Simulation summary

With HISS, we obtain for SrLaRu2Ge2 in P4mm (+2.25% shear strain between [100] and [001]) an average DOS within approximately ±0.2 eV of the Fermi level of 0.539 states/eV per atom, an elastic strain energy of 1.024 meV atom⁻¹ and a shear stress component of 0.643 GPa. Calculations on TiSiP in P4/nmm with LDA yield an average DOS within approximately ±0.2 eV of the Fermi level of 0.349 states/eV per atom. With optB88-vdW, we obtain for tetragonal intermetallic TiMo2Al2 in P4/mbm, tetragonal an average DOS within approximately ±0.2 eV of the Fermi level of 0.388 states/eV per atom. Calculations on B11 TiAg in P4/nmm with r²SCAN yield an average DOS within approximately ±0.2 eV of the Fermi level of 0.492 states/eV per atom, a Hill shear modulus of 46.59 GPa, an isotropic Young's modulus in the Voigt–Reuss–Hill (VRH) scheme of 123.1 GPa, a C11 of 215.9 GPa, a C12 of 39.47 GPa and a C13 of 91.07 GPa. With LDA, we obtain for VNiGe in P-6m2 an average DOS within approximately ±0.2 eV of the Fermi level of 1.052 states/eV per atom and an average Fermi velocity of 1.837 10⁵ m/s. With BEEF-vdW, we obtain for tetragonal lanthanum gold silicide LaAu2Si2 in P4/nmm, tetragonal an average DOS within approximately ±0.2 eV of the Fermi level of 0.329 states/eV per atom. With mTASK, we obtain for orthorhombic intermetallic LiMgIr4Sn4 in Pmm2, orthorhombic (-1.5% (001) biaxial strain) an average DOS within approximately ±0.2 eV of the Fermi level of 0.331 states/eV per atom. With PBEsol, we obtain for Co3N in P6322 (spins alternating (0001) planes) an average DOS within approximately ±0.2 eV of the Fermi level of 1.499 states/eV per atom, a maximum local spin moment of 0.668 Bohr magnetons and an energy relative to the ferromagnetically initialized state of 22.50 meV per Co atom. Calculations on tetragonal cobalt platinum nickel silicide CoPtNi2Si4 in I4mm, tetragonal (in the CoPtNi2Al4 lattice) with optB88-vdW yield an average DOS within approximately ±0.2 eV of the Fermi level of 0.426 states/eV per atom. With r²SCAN, we obtain for rhombohedral intermetallic Rh4Fe in R-3m, rhombohedral an average DOS within approximately ±0.2 eV of the Fermi level of 1.180 states/eV per atom, a spin polarisation near the Fermi level of -13.04 % and a maximum local spin moment of 3.049 Bohr magnetons. With SCAN, we obtain for cubic ordered Si0.5Sn0.5 in Fm-3m, cubic an average DOS within approximately ±0.2 eV of the Fermi level of 0.508 states/eV per atom and an average Fermi velocity of 13.26 10⁵ m/s. With rev-vdW-DF2, we obtain for tetragonal zirconium niobium silicide Zr2NbSi2 in P4/mbm, tetragonal (uniaxial strain ∥ [110]: -2.4%) an average DOS within approximately ±0.2 eV of the Fermi level of 0.423 states/eV per atom. With r²SCAN, we obtain for tetragonal intermetallic Pd8Tl in I4/mmm, tetragonal (in the Pd8Al lattice) an average DOS within approximately ±0.2 eV of the Fermi level of 1.066 states/eV per atom. Calculations on orthorhombic intermetallic IrCu2Al4 in Cmmm, orthorhombic (under 4.5 GPa) with HSE06 yield an average DOS within approximately ±0.2 eV of the Fermi level of 0.191 states/eV per atom. Calculations on L11 CuPt (uniaxial strain ∥ [11-20]: -0.5%) with LDA yield an average DOS within approximately ±0.2 eV of the Fermi level of 0.407 states/eV per atom, an average Fermi velocity of 7.641 10⁵ m/s, an elastic strain energy of 0.337 meV atom⁻¹ and a uniaxial stress σ (positive in tension) of -1.515 GPa. With PBEsol+SOC, we obtain for cubic ordered ZrSi0.5Ge0.5 in Fm-3m, cubic (under 12 GPa) an average DOS within approximately ±0.2 eV of the Fermi level of 1.288 states/eV per atom and an average Fermi velocity of 3.449 10⁵ m/s.